Simulation summary

Q: What does HSE06 hybrid DFT give for CoRu7 in Fm-3m?
A: The Poisson's ratio (Hill average) is 0.232, the longitudinal speed of sound in a polycrystal is 7.239 km/s, the transverse speed of sound in a polycrystal is 4.276 km/s and the elastic Debye temperature is 601.5 K.

Task: estimate the GGA-PBEsol result for Pb3P4 in P-43m.
Answer: Poisson's ratio (Hill average) 0.150, longitudinal speed of sound in a polycrystal 2.390 km/s, transverse speed of sound in a polycrystal 1.533 km/s and elastic Debye temperature 170.2 K

Task: estimate the GGA-PBEsol result for TaAsO5 in P4/n.
Answer: Poisson's ratio (Hill average) 0.154, longitudinal speed of sound in a polycrystal 4.905 km/s, transverse speed of sound in a polycrystal 3.136 km/s and elastic Debye temperature 442.8 K

Q: What does BEEF-vdW give for ordered Sn0.5Ge2.5N4 in F-43m?
A: The Poisson's ratio (Hill average) is 0.224, the Vickers hardness (empirical estimate) is 19.41 GPa, the longitudinal speed of sound in a polycrystal is 7.474 km/s, the transverse speed of sound in a polycrystal is 4.459 km/s and the elastic Debye temperature is 662.8 K.